1. Pb in Fm-3m, No. 225, (001) facet, slab thickness = 7.4 Å: DFT (PBEsol) specific surface energy 0.49 J m-2 [expt.: Pb (Fm-3m): mean surface energy = 0.62 J/m² (high temperature, near melting point)]
2. rock-salt ZrN in Fm-3m, No. 225, C incorporated on the N sublattice (C_N), dopant: C, 25%: DFT (r2SCAN) unit-cell parameter a 4.618 angstrom, mean dopant–neighbour distance over the 6 closest atoms 2.309 angstrom, relative change in volume per atom 2.019 %